compound  symmetry  case  functional  remark  result  experiment
TiAl2  #194  substitutional vanadium impurity at the titanium site, 1/12 substitution  r²SCAN  -  substitutional energy 1.00 eV  -
Zr3TaC2N2  R-3m  neutral Ta vacancy, 32-atom cell, from the pure elements  GGA-PBEsol  -  energy of formation 6.65 eV  -
IrNi5(010) slab  #8  t_film = 5.1 Å  HSE  doubtful: it includes the strain energy of another functional's geometry  surface energy per unit area 1.89 J m⁻²  -
Cd5HgTe6  #1  neutral tellurium monovacancy (V_Te) (site 1 of 6), 24 atoms per supercell, pure elements as reference  HSE  -  energy of formation 2.85 eV  -
Rh5Al  Cmmm  (100) surface, 11.3 Å film  PET-OMat-S (machine-learned potential)  -  surface energy per unit area 2.20 J m⁻²  -
LaYGa2  #123  substitutional mercury impurity at the gallium site (Hg_Ga), 1/16 substitution  SOGGA  -  DOS within ~0.4 eV of E_F 0.589 states/eV per atom  -
Tl2ReCl6(111) slab  #225  t_film = 22.5 Å  HSE  not the ground state  EA 4.15 eV  -
Hf4GaSi  I422  -  r²SCAN  -  incompressibility 136 GPa  -
NbSn5  #51  -  optPBE-vdW  -  DOS within ~0.4 eV of E_F 0.488 states/eV per atom  -
Sc2RhZn(110) slab  #225  t_film = 6.9 Å  optB86b-vdW  -  work function 3.77 eV  -
NiBiSe  -  (001)-oriented film, ~9 Å thick, outermost Bi replaced by Sb  HISS  -  computed E_g 0.00 eV  -
Tl2HgSnS4  #5  -  HSE  -  a-axis length 10.28 Å; unit-cell edge length b 8.327 Å; lattice parameter c 6.901 Å; calculated density 6.268 g/cm³; mean nearest-neighbour distance 2.573 Å; mean bond length at the Hg site for 2-fold coordination 2.377 Å  Tl2HgSnS4 (tetragonal, I-42m): density 6.876 g/cm³ (calculated from X-ray cell)
VTaO4(001) slab  #14  t_film = 7.5 Å  HSE  -  VBM depth below vacuum 5.98 eV  -
LaScNi2Sn2(10-10) slab  #164  t_film = 11.5 Å  r²SCAN  -  surface energy per unit area 1.65 J m⁻²  -
ordered LaTe0.75S0.25  #166  -  PET-OMat-S (machine-learned potential)  -  incompressibility 58 GPa  -
Rh4PtGa5  #123  -  HSE  doubtful: it includes the strain energy of another functional's geometry  ΔE_f -0.86 eV atom⁻¹  -